Within r²SCAN+rVV10, ScY2K3S6 (C2/m, No. 12) is found to have a distance to the next valence band of 0.00 eV.
C10H16O2 (P2_1, No. 4) was studied in r²SCAN+rVV10, where its distance to the next valence band equals 0.00 eV.
Within r²SCAN+rVV10, TlFr2SbI6 (Fm-3m, No. 225) is found to have a distance to the next valence band of 1.56 eV.
Within r2SCAN, CaTh(BO3)2 (R-3) is found to have a distance to the next valence band of 0.13 eV.
Li3Rb2I5 (C2/m, No. 12) was studied in r²SCAN+rVV10, where its distance to the next valence band equals 0.08 eV.
CaSrCs2Sb2 (P-4m2, No. 115) was studied in r²SCAN+rVV10, where its distance to the next valence band equals 0.00 eV.
Within r²SCAN+rVV10, HgRb4P2S8 (P-1, No. 2) is found to have a distance to the next valence band of 0.05 eV.
Within r2SCAN, Tl3LiF4 (Pmn2_1, No. 31) is found to have a distance to the next valence band of 0.09 eV.
Within r²SCAN+rVV10, C4H10Cl2S2Zn (P2_1/c, No. 14) is found to have a distance to the next valence band of 0.00 eV.
InCd2NaO4 (I-42m, No. 121) was studied in r2SCAN, where its distance to the next valence band equals 0.00 eV.
Ba4Sm4Zn3PtO15 (P63mc) was studied in r2SCAN, where its distance to the next valence band equals 0.00 eV.
Cu3RbO2 (P-3m1, No. 164) was studied in r2SCAN, where its distance to the next valence band equals 0.00 eV.